{"compound": "MoW2N6", "space_group": "C222", "method": "r²SCAN", "remark": "doubtful", "ε(0)": 28}
{"compound": "In1 N1 Zn2", "space_group": "P63/mmc", "method": "PET-MAD-S 1.6 (machine-learned potential)", "formation enthalpy [eV per atom]": 0.1}
{"compound": "B-Ta2O5", "space_group": "C2/c", "system": "-0.5% biaxial strain in the (001) plane", "method": "r²SCAN", "strain energy Es [meV/atom]": 0.552, "⟨σ∥⟩ (tension positive) [GPa]": -1.489}
{"compound": "C3 Hf1 V1 W1", "space_group": "P-3m1", "method": "r²SCAN", "formation enthalpy [eV per atom]": -0.5}
{"compound": "TiAl3-type VPd3", "system": "+1% biaxial strain parallel to (001)", "method": "GGA-PBEsol", "minimum optical phonon frequency ω_min at the Γ point (imaginary modes negative) [1/cm]": 145.0}
{"compound": "Be1 S4 Zn3", "space_group": "P-43m", "system": "uniaxial strain ∥ [001]: +0.8%", "method": "GGA-PBEsol", "remark": "without LO-TO splitting", "highest phonon wavenumber at q = 0 (without LO–TO splitting) [1/cm]": 506}
{"compound": "Br1 Te1 Y1", "space_group": "Pmmn", "system": "+1% biaxial strain parallel to (001)", "method": "PET-MAD-S 1.6+D3(BJ) (machine-learned potential)", "strain energy Es [meV/atom]": 1.793, "⟨σ∥⟩ (tension positive) [GPa]": 0.814}
{"compound": "Al3 As2 Ga1 P1 Sb1", "space_group": "Pm", "system": "-1% biaxial strain parallel to (001)", "method": "GFN1-xTB (tight binding)", "volume [Å^3/atom]": 23}